{"compound": "NaCu3ZrTeSeS2", "space_group": "Cm", "method": "DFT-PBEsol", "v_t (polycrystal) [km/s]": 2.140, "Θ_D (elastic) [K]": 255.2}
{"compound": "CaSc2Pd2", "space_group": "P4/mbm", "system": "(100) slab, 11.7 Å slab", "method": "DFT-PBEsol", "WF [eV]": 3.64}